Ca2Rh [I4/mmm]
functional: SevenNet-0 (machine-learned potential)
remark: doubtful: it relaxed to a cell whose proportions differ from the given one's by over 8%; without LO-TO splitting
highest Γ-point phonon frequency: 221 1/cm

Ta2NbRu [P4/mmm], -0.75% biaxial strain in the (100) plane
functional: PBEsol
remark: without LO-TO splitting
highest Γ-point phonon frequency: 259 1/cm